Calculations on the dication [Ga(H2PO4)(H2O)5]²⁺ in water (octahedral, singlet, ligand bound by 1 phosphoryl O, protonated at phosphoryl O ×2; ligand, in any protonation state: phosphate) with B3LYP-D4/C-PCM with no outer waters yield a bond length from Ga to the ligand's phosphoryl O of 1.910 Å, a d_min(Ga–OH2) of 1.988 Å and a longest Ga–O(aqua) distance of 2.031 Å.